{"compound": "Al₆P₃Sb₂As", "space_group": "C2", "method": "RPBE+D3", "remark": "doubtful: it includes the strain energy of another functional's geometry", "ΔE_mix vs. P4̄m2 Al₂PSb and P4̄m2 Al₂PAs [meV/atom]": 4.765}